crystal; case; functional; result
the reactant complex of the gas-phase ligand exchange Nb(CH3)3Cl2 + BH3 → NbH(CH3)2Cl2 + BH2CH3; singlet; ωB97X-D3(BJ); "Nb-C distance (bond that the reaction breaks) 2.16 Å; Nb-C Mayer bond order (bond that the reaction breaks) 1.17; B-H distance (bond that the reaction breaks) 1.26 Å; B-H Mayer bond order (bond that the reaction breaks) 0.68; Nb-H distance (bond that the reaction forms) 2.01 Å; Nb-H Mayer bond order (bond that the reaction forms) 0.27"
gaseous Nb(iPr)F4⁺; doublet, cation of: tetrafluoro(isopropyl)niobium; ωB97X-D3(BJ); "Nb-C distance (center to ligand) 2.540 Å; Nb-F distance (center to ligand) 1.809 Å; smallest C-Nb-F angle 80 degrees; largest C-Nb-F angle 176 degrees; smallest F-Nb-F angle 97 degrees; largest F-Nb-F angle 119 degrees"
gaseous NbPhCl4; name: tetrachloro(phenyl)niobium; ωB97X-D3(BJ); "Nb-C distance (center to ligand) 2.108 Å; shortest Nb-Cl distance (center to ligand) 2.264 Å; longest Nb-Cl distance (center to ligand) 2.305 Å; smallest C-Nb-Cl angle 85 degrees; largest C-Nb-Cl angle 119 degrees; smallest Cl-Nb-Cl angle 92 degrees"
product complex of the gas-phase silylation NbCp(CO)4 + SiH4 → Nb(SiH3)(CO)4 + CpH; singlet; ωB97X-D3(BJ); "Nb-C distance (bond that the reaction breaks) 2.31 Å; Nb-C Mayer bond order (bond that the reaction breaks) 2.21; H-Si distance (bond that the reaction breaks) 4.55 Å; H-Si Mayer bond order (bond that the reaction breaks) 0.00; Nb-Si distance (bond that the reaction forms) 2.65 Å; Nb-Si Mayer bond order (bond that the reaction forms) 0.82"